Calculated properties

Compound	Space group	Theory	G-modulus [GPa]	Modulus of elasticity [GPa]	expt.
ordered Ba0.5Sr1.5GaNbO6	P4_2/mcm, tetragonal	r2SCAN meta-GGA	99	250	-
Rb2GdScO4	P2/m	r²SCAN+rVV10	57	143	-
Mo6Zn3GaN2	R32	r2SCAN meta-GGA	102	268	-
Ni7Ge3	C2/c, monoclinic	r2SCAN meta-GGA	77	203	-
H2Si2C2O	P-3m1, trigonal	r2SCAN meta-GGA	43	103	-
Cu3Al2W2O12	Pn-3, cubic	r²SCAN+U	128	325	-
Hf4Sn2N3	C2/m, monoclinic	r2SCAN meta-GGA	83	207	-
LiSnN	P63mc	r²SCAN+rVV10	29	75	-
Mn2GeS4	I-4, tetragonal	r2SCAN meta-GGA	20	52	-
Zn28PdO30	P31m	r2SCAN meta-GGA	36	99	-
PbHfO3	Pnma	r2SCAN meta-GGA	35	91	-
Zr6Pd16In7	Fm-3m, cubic	r2SCAN meta-GGA	37	102	-
GdZr7O15F	P1, triclinic	r2SCAN meta-GGA	86	220	-
Pt2NiAl	P4/mmm, tetragonal	r2SCAN meta-GGA	107	279	-
hexagonal barium aluminate	P6_3, hexagonal	r2SCAN meta-GGA	42	109	-
Sr2Si5N8	Pmn21	r2SCAN meta-GGA	97	245	-
SiC	Cmc21	r2SCAN meta-GGA	180	423	SiC (phase not stated): shear modulus = 200 GPa (ceramic); SiC (α (6H), P63mc): Young's modulus = 450 GPa
Ti2Mo4ZnGeC4	P-6m2, hexagonal	r2SCAN meta-GGA	110	285	-
Li2HfCl6	R-3	r²SCAN+D4	10	24	-
Cs2Ca2HfNb2O10	P2_1/c, monoclinic	r2SCAN meta-GGA	39	96	-
Y2CI2	P-3m1, trigonal	r²SCAN+rVV10	23	58	-
Ba4Nd2Cu5TaO14	Pmm2, orthorhombic	r2SCAN meta-GGA	57	145	-
FeAs2O4	P4_2/mbc, tetragonal	r²SCAN+U	25	65	-
Pb2HfO4	P4_2/mbc, tetragonal	r2SCAN meta-GGA	16	44	-
K2Cu2HfTe4	C222, orthorhombic	r2SCAN meta-GGA	13	33	-
SrThO3	R3c	r2SCAN meta-GGA	49	128	-
NiB32As32	P-43m	r2SCAN meta-GGA	127	294	-
PdHf4As2Te4	P2/m, monoclinic	r2SCAN meta-GGA	34	90	-
ZnCoS2	I-42d	r2SCAN meta-GGA	35	92	-
Na3Sr2TaO6	C2/m, monoclinic	r2SCAN meta-GGA	40	102	-
BeIn2O4	Pnma	r2SCAN meta-GGA	82	213	-
YCoWO6	Pna2_1, orthorhombic	r2SCAN meta-GGA	106	269	-